Calculated properties

When CHCHCCHCHC* → CCHCHC* + C2H2* on Co(0001) is calculated with optB88-vdW//rev-vdW-DF2 (remark: the same calculation in rev-vdW-DF2 missed its lab check), the Ea from the adsorbed reactant is 0.81 eV.
When SiCl2CH3* dissociation into CH3* + SiCl2* on the silicon-terminated (210) surface of TiSi (b < c < a setting) is calculated with r²SCAN+rVV10//rev-vdW-DF2 (remark: the same calculation in rev-vdW-DF2 missed its lab check), the Ea from the adsorbed reactant is 1.46 eV.
We ran RPBE//rev-vdW-DF2 on the reaction CH3CH2CH2CH3* → CH3CH2CH2CH2* + H* on Al/Rh-terminated RhAl(110) (remark: the reactant is unbound in this method, so this means little) and found that its Ea from the adsorbed reactant is 1.01 eV.
When the decomposition of surface-bound CNC(CH3)NC to surface-bound CNC(CH2)NC and hydrogen adatom on Ru(0001) is calculated with rev-vdW-DF2 (remark: this method missed its lab check), the Ea from the adsorbed reactant is 0.83 eV.
When the reaction MeCpH* → (MeCp)* + H* on Sc/Si-terminated ScSi(010) (axes c < a < b) (MeCpH: 1-methylcyclopentadiene) is calculated with rev-vdW-DF2 (remark: this method missed its lab check), the Ea from the adsorbed reactant is 0.21 eV and the saddle-point energy with respect to the gaseous reactant is -1.29 eV.
We ran RPBE//rev-vdW-DF2 on Ni(CH3N(CH3)CH2C(CH3)O)* → Ni* + CH3N(CH3)CH2C(CH3)O* on Ni(111) (remark: close to its periodic image, so may depend on the cell's size) and found that its Ea from the adsorbed reactant is 1.53 eV.
When CH3CH2C(C)(O)CHCHC* dissociation into CH3CH2C(O)CHCHC* and C* on Rh(211) is calculated with rev-vdW-DF2 (remark: this method missed its lab check), the Ea from the adsorbed reactant is 0.83 eV.
We ran RPBE//rev-vdW-DF2 on the fragmentation of adsorbed AlH(CH3)Cl into AlHCl and CH3 adspecies on Al-terminated RuAl(100) and found that its Ea from the adsorbed reactant is 1.17 eV and its saddle-point energy with respect to the gaseous reactant is -0.44 eV.
When the CCC* ⟶ C2* + C* dissociation on the Si-terminated (111) facet of TiSi2 (C54 phase) is calculated with optB88-vdW//rev-vdW-DF2 (remark: the same calculation in rev-vdW-DF2 missed its lab check; the surface itself rearranges), the Ea from the adsorbed reactant is 1.16 eV.
When SiCl4* → SiCl3* + Cl* on the Si-terminated (10-11) surface of hexagonal MoSi2 is calculated with optB88-vdW//rev-vdW-DF2 (remark: the same calculation in rev-vdW-DF2 missed its lab check), the Ea from the adsorbed reactant is 0.85 eV and the saddle-point energy with respect to the gaseous reactant is 0.31 eV.
When the splitting of surface-bound Mo(NH)Cl2 into surface-bound MoNCl2 and one hydrogen adatom on the (001) face of beta-Mo2N terminated by molybdenum and nitrogen is calculated with RPBE//rev-vdW-DF2 (remark: the barrier may be too low, as DFT didn't follow the whole path), the Ea from the adsorbed reactant is 0.87 eV.
When the fragmentation of adsorbed SiClN(CH3)2 into N(CH3)2 and SiCl adspecies on Si-terminated TaSi2(10-12) is calculated with r²SCAN+rVV10//rev-vdW-DF2 (remark: the same calculation in rev-vdW-DF2 missed its lab check), the Ea from the adsorbed reactant is 0.46 eV.
We ran rev-vdW-DF2 on the reaction Ni(iPr-dad)* → Ni* + iPr-dad* on Ni/Si-terminated NiSi(111) (iPr-dad: 1,4-diisopropyl-1,4-diazabutadiene) (remark: this method missed its lab check; the barrier may be too low, as DFT didn't follow the whole path; the barrier may be far too high, as the path may not begin at the reactant's lowest pose) and found that its Ea from the adsorbed reactant is 1.07 eV.
When the elementary step CCHCHCHC* → CCHCHCC* + H* at the Al/Ni-terminated (110) surface of NiAl is calculated with r²SCAN+rVV10//rev-vdW-DF2 (remark: the same calculation in rev-vdW-DF2 missed its lab check; a much lower path may exist), the Ea from the adsorbed reactant is 2.03 eV.
When the reaction SiCl2I* → SiClI* + Cl* on Si-terminated MnP-type RhSi(011) (axes b < a < c) is calculated with RPBE//rev-vdW-DF2 (remark: the saddle has no imaginary mode on a rigid slab), the Ea from the adsorbed reactant is 0.07 eV.
We ran r²SCAN+rVV10//rev-vdW-DF2 on the decomposition of surface-bound CHF2 to surface-bound CF2 and hydrogen adatom on Ir(211) (remark: the same calculation in rev-vdW-DF2 missed its lab check; the saddle is mainly another motion than the bond's breaking) and found that its Ea from the adsorbed reactant is 0.25 eV.
We ran r²SCAN+rVV10//rev-vdW-DF2 on the reaction BF2* → BF* + F* on Mo(110) (remark: the same calculation in rev-vdW-DF2 missed its lab check) and found that its Ea from the adsorbed reactant is 0.28 eV.
When CH3I* → CH3* + I* on the Si-terminated Mo3Si(110) surface is calculated with optB88-vdW//rev-vdW-DF2 (remark: the same calculation in rev-vdW-DF2 missed its lab check), the Ea from the adsorbed reactant is 0.71 eV and the saddle-point energy with respect to the gaseous reactant is -0.07 eV.
We ran optB88-vdW//rev-vdW-DF2 on the decomposition CH3N* → CH2N* + H* over Si-terminated IrSi(011), indexed with b < a < c (remark: the same calculation in rev-vdW-DF2 missed its lab check) and found that its Ea from the adsorbed reactant is 0.52 eV.
When Ta(NH3)I5* dissociation to Ta(NH2)I5* + H* over ε-TaN(10-11) with N termination is calculated with r²SCAN+rVV10//rev-vdW-DF2 (remark: the same calculation in rev-vdW-DF2 missed its lab check; further bonds break past the saddle), the Ea from the adsorbed reactant is 0.33 eV.
We ran r²SCAN+rVV10//rev-vdW-DF2 on the decomposition CH2CHCC* → CHCHCC* + H* over Si-terminated PtSi(011), indexed with b < a < c (remark: the same calculation in rev-vdW-DF2 missed its lab check; the surface itself rearranges) and found that its Ea from the adsorbed reactant is 1.15 eV.
We ran optB88-vdW//rev-vdW-DF2 on the reaction CHCHCH(a) → CHCHC(a) + H(a) on δ-Ni2Si(100), Ni termination, b < a < c axis convention (remark: the same calculation in rev-vdW-DF2 missed its lab check) and found that its Ea from the adsorbed reactant is 0.76 eV.
We ran r²SCAN+rVV10//rev-vdW-DF2 on the cyclo[CHCHCHCHCHCHCHCH](ad) → CHCHCHCHCHCHCHCH(ad) isomerization at the Cu(111) surface (remark: the same calculation in rev-vdW-DF2 missed its lab check; only an estimate, as no saddle converged) and found that its Ea from the adsorbed reactant is 2.07 eV and its saddle-point energy with respect to the gaseous reactant is -0.47 eV.
When the elementary step CH4* → CH3* + H* at the Hf/N-terminated (100) surface of HfN is calculated with rev-vdW-DF2 (remark: this method missed its lab check; the program warned about an electronic state), the Ea from the adsorbed reactant is 1.32 eV.
When CH3CHCH2N(CH3)CH3_ads → CH3CHCHN(CH3)CH3_ads + H_ads on aluminum-terminated theta-phase CuAl2(001) is calculated with optB88-vdW//rev-vdW-DF2 (remark: the same calculation in rev-vdW-DF2 missed its lab check), the Ea from the adsorbed reactant is 1.37 eV.
We ran RPBE//rev-vdW-DF2 on the fragmentation of surface-bound Al(N(CH3)2)3Cl into Al(N(CH3)2)2Cl and N(CH3)2 adsorbates on the (110) face of CoAl with a mixed aluminum–cobalt top layer (remark: the program warned about an electronic state) and found that its Ea from the adsorbed reactant is 0.52 eV.
When the elementary step SiFI* → SiI* + F* at the Co/Si-terminated (100) surface of CoSi is calculated with optB88-vdW//rev-vdW-DF2 (remark: the same calculation in rev-vdW-DF2 missed its lab check), the Ea from the adsorbed reactant is 0.72 eV.
We ran optB88-vdW//rev-vdW-DF2 on the decomposition of surface-bound AlH3Br to surface-bound AlH3 and bromine adatom on W(110) (remark: the same calculation in rev-vdW-DF2 missed its lab check) and found that its Ea from the adsorbed reactant is 0.53 eV.
We ran optB88-vdW//rev-vdW-DF2 on CHOH(a) → CH(a) + OH(a), CoSi2(110), Co/Si termination (remark: the same calculation in rev-vdW-DF2 missed its lab check) and found that its Ea from the adsorbed reactant is 0.65 eV.
We ran r²SCAN+rVV10//rev-vdW-DF2 on the reaction CH3CCH* → CH3CC* + H* on Ru/Si-terminated CsCl-type RuSi(110) (remark: the same calculation in rev-vdW-DF2 missed its lab check) and found that its Ea from the adsorbed reactant is 0.91 eV and its saddle-point energy with respect to the gaseous reactant is -0.98 eV.
When the fragmentation of adsorbed Ta(CO)2 into Ta(CO) and CO adspecies on Al-terminated Al3Ta(110) is calculated with RPBE//rev-vdW-DF2, the Ea from the adsorbed reactant is 1.44 eV.
When the elementary step Al(Me-amd)I2* → AlI2* + Me-amd* on the Al/Ir-terminated IrAl (110) facet (Me-amd: N,N'-dimethylacetamidinate) is calculated with RPBE//rev-vdW-DF2 (remark: an adsorbate has partly split), the Ea from the adsorbed reactant is 0.19 eV.